Computed values

We ran TASK on Ti2VSi3 (Amm2) (-0.8% biaxial strain in the (100) plane) and found that its calculated E_g is 0.00 eV.
When SnSiS2Se2 (C2) is calculated with r2SCAN, the ρ is 3.704 g cm⁻³, the mean nearest-neighbour distance is 2.231 Å, the unit-cell parameter a is 8.311 Å, the lattice constant b is 9.490 Å, the unit-cell edge length c is 5.804 Å and the lattice angle β of the conventional cell is 133.7 deg.
When FeZn2 (Cmcm) is calculated with r2SCAN, the unit-cell parameter a is 2.613 Å, the lattice constant b is 14.16 Å, the unit-cell edge length c is 4.234 Å, the ρ is 7.912 g cm⁻³ and the mean nearest-neighbour distance is 2.563 Å.
When V4C2SSe (P-6m2) is calculated with PBEsol, the C33 is 337.6 GPa, the C44 is 118.3 GPa, the Voigt-Reuss-Hill Poisson ratio ν_VRH is 0.277, the aggregate compressional wave velocity V_P is 7.559 km s⁻¹, the speed of sound (shear waves, polycrystal) is 4.199 km s⁻¹ and the elastic-constant Debye temperature T_D is 619.3 K.
We ran HSE06 on ZrSnO4 (Cmmm) and found that its frequency of the lowest Γ-point optical mode (negative values denote imaginary frequencies) is 133.8 cm^-1.
When Ti3Se (Cmcm) is calculated with PBEsol, the heat of formation is -0.71 eV per atom.
We ran r2SCAN on ZrIrNiSi2 (I-4m2) (fixed ZrCoNiSi2 cell) and found that its mean nearest-neighbour distance is 2.370 Å and its mean Ir-site bond distance (CN = 4) is 2.284 Å.
When half-Heusler ZrCoAs (+2.4% (001) biaxial strain, out-of-plane dimension fixed) is calculated with r2SCAN, the mean nearest-neighbour distance is 2.553 Å, the minimum first-shell distance around Zr is 2.553 Å and the maximum first-shell Zr–neighbour separation r_max is 2.553 Å.
We ran r2SCAN on ZrTi2O6 (Cm) (external pressure of 10 GPa) and found that its maximum first-shell Zr–neighbour separation r_max is 2.305 Å and its volume change is -5.017 %.
When rock-salt MgSe (Fm-3m) (-0.75% uniaxial strain along [111]) is calculated with LDA, the calculated minimum direct band gap is 2.586 eV. In the lab, unstrained MgSe (zinc blende, F-43m) shows a band gap of 4.05 eV (300 K).
When TiNb2Sb (P4_2/mmc) is calculated with BEEF-vdW, the DOS near E_F (about ±0.2 eV) is 1.325 states/eV per atom.
When NbPdCu4 (F-43m) is calculated with PBEsol, the volume per atom is 12.7 Å3/atom.
When KLiS (P4/nmm) is calculated with HSE06, the calculated E_g is 4.16 eV.
We ran PBEsol on RbScIn2Cl6 (R3) and found that its unit-cell parameter a is 7.598 Å, its unit-cell edge length c is 18.94 Å, its ρ is 3.014 g cm⁻³ and its mean nearest-neighbour distance is 2.665 Å.
When TiIrPt2 (P4/mmm) is calculated with PET-OMat-S (machine-learned potential), the heat of formation is -0.81 eV per atom.
When Ta5NbC6 (P-62m) is calculated with PBEsol, the C33 is 546.0 GPa, the C44 is 143.6 GPa, the maximum zone-centre vibrational frequency of the computational cell is 818.2 cm^-1, the Voigt-Reuss-Hill Poisson ratio ν_VRH is 0.364, the aggregate compressional wave velocity V_P is 5.587 km s⁻¹ and the speed of sound (shear waves, polycrystal) is 2.586 km s⁻¹.
We ran SevenNet-0 (machine-learned potential) on InAl4Sb3As2 (R3m) (on the lattice of GaAl4Sb3As2) (remark: without LO-TO splitting) and found that its maximum zone-center phonon frequency (no LO-TO splitting) is 325 cm^-1.
We ran LDA on Ca3NF3 (Pm-3m) and found that its compression modulus is 91 GPa.
We ran r2SCAN+SOC on PbZnO2 (Pnma) (external pressure of 8 GPa) and found that its volume per atom is 13.6 Å3/atom.
We ran PBEsol on LiLaYC3O9F (P3m1) and found that its direction-averaged optical dielectric constant is 3.245, its static refractive index n(0) averaged over directions is 1.801 and its optical birefringence (extraordinary minus ordinary) is -0.198.
We ran PBEsol on ScInO3 (R-3) and found that its frequency of the lowest Γ-point optical mode (negative values denote imaginary frequencies) is 138.4 cm^-1, its direction-averaged optical dielectric constant is 4.770, its directionally averaged lattice thermal conductivity κ_L at 300 K is 10.36 W/m-K, its κ_ph(300 K) perpendicular to the c axis is 10.44 W/m-K, its c-axis component of the lattice thermal conductivity tensor at 300 K is 10.19 W/m-K and its Tr(κ_L)/3 at 300 K with zero isotopic mass variance is 10.36 W/m-K.
When InGa3P3As (R3m) (fixed InGa3P3Sb cell) is calculated with r2SCAN (remark: without LO-TO splitting), the maximum zone-center phonon frequency (no LO-TO splitting) is 345 cm^-1.
When MnPd2Pb (Fm-3m) is calculated with HSE06 (remark: without LO-TO splitting), the maximum zone-center phonon frequency (no LO-TO splitting) is 158 cm^-1.
We ran r2SCAN+D4 on BeCdSe2 (P-4m2) and found that its frequency of the lowest Γ-point optical mode (negative values denote imaginary frequencies) is 78.00 cm^-1, its direction-averaged optical dielectric constant is 6.143, its static refractive index n(0) averaged over directions is 2.478 and its optical birefringence (extraordinary minus ordinary) is 0.076.
We ran r2SCAN on Hg4MgS4Te (Imm2) and found that its ρ is 6.655 g cm⁻³, its mean nearest-neighbour distance is 2.569 Å, its unit-cell parameter a is 4.273 Å, its lattice constant b is 4.275 Å, its unit-cell edge length c is 29.57 Å and its mean Mg-site bond distance (CN = 4) is 2.472 Å.
When HgMgZn2SeTe3 (Pm) is calculated with PBEsol, the speed of sound (shear waves, polycrystal) is 1.731 km s⁻¹ and the elastic-constant Debye temperature T_D is 187.6 K.
We ran AM05 on Ti4LiAg (P4/mmm) and found that its heat of formation is 0.04 eV per atom.
When MgZn2As2 (P-3m1) is calculated with HSE06 (remark: doubtful: it includes the strain energy of another functional's geometry), the heat of formation is -0.44 eV per atom.
When YNb3Al8 (R3m) is calculated with LDA, the volume per atom is 16.3 Å3/atom.
When TiV2Ir (P4_2/mmc) is calculated with PET-OMat-S (machine-learned potential), the volume per atom is 14.3 Å3/atom.
We ran AM05 on Ca3AlGa2Si2NbO14 (C2) (uniaxial [100] strain of +1%) and found that its calculated E_g is 3.79 eV.
When Ti2SiSn (I-4m2) is calculated with PBEsol (remark: without LO-TO splitting), the maximum zone-center phonon frequency (no LO-TO splitting) is 304 cm^-1.